Simulation summary

DFT-PBEsol run on Co (space group P63/mmc, hexagonal), under equibiaxial tensile strain in the (10-10) plane, relaxed along the normal (remark: not checked against measurements; the functionals may not fail in the same way; in PBEsol an instability sets in before the peak) finished: ideal biaxial strength (first maximum of the true stress) = 25.2 GPa, engineering strain at the ideal biaxial strength = 12 %, ideal strength normalized by the biaxial modulus = 0.056
RPBE run on Ru (space group Fm-3m, cubic), under equibiaxial tensile strain in the (111) plane, relaxed along the normal (remark: not checked against measurements; in r2SCAN an instability sets in before the peak) finished: ideal biaxial strength (first maximum of the true stress) = 39.1 GPa, engineering strain at the ideal biaxial strength = 14 %